Computed values

Crystal & Space group & Case & Method & Remark & Result & observed \\
\hline
GeSiO4 & C2221 & (110) surface, 10.0 Å film & revTPSS & - & ionisation energy 8.11 eV & - \\
C & - & As substituting for C in a sheet, 1 in 32 & PBE & - & a-axis lattice constant 2.478 Å; geometric thickness (center to center of the outermost atoms) 1.645 Å; average nearest-neighbor distance at the 3-coordinate dopant site 1.907 Å; relative change in area per atom 0.988 % & - \\
(11-20) NiAs-type CrTe surface & - & 8.1 Å slab & PBEsol & - & near-Fermi-level density of states (DOS, window half-width ≈ 0.4 eV) 0.671 states/eV per atom; spin polarisation in the vicinity of the Fermi level 36.58 %; highest spin moment of any atom 3.381 Bohr magnetons & - \\
W2MoS4Se2 & #8 & neutral S vacancy defect (site 1 of 4), 27-site supercell & PBE+D3(BJ) & - & mean outward NN displacement Δr around the defect -0.034 Å; displacement d_max of the most displaced host atom 0.083 Å & - \\
ordered Mg0.25Cd0.75S0.25Se0.75 & #160 & - & PBEsol & - & reciprocal of the direction-averaged inverse hole effective mass 0.257 m_0; G_Hill 15.65 GPa; E_Hill 42.76 GPa; c11 79.35 GPa; c12 42.57 GPa & - \\
NiZnAs2Te2 & #31 & - & PET-OMat-S (machine-learned potential) & doubtful: it relaxed to a cell whose proportions differ from the given one's by over 8%; without LO-TO splitting & highest Γ-point phonon frequency 257 cm^-1 & - \\
LaNi2Ge2 & I4/mmm & (100) surface, 8.3 Å film & r2SCAN+rVV10 & doubtful: it includes the strain energy of another functional's geometry & surface energy per unit area 1.53 J/m2 & - \\
(0 0 1) Ag surface & - & 4.1 Å slab & PBE & - & calculated band-gap energy 0.00 eV & bulk Ag (Fm-3m): band gap = 0 eV (a metal, no gap) \\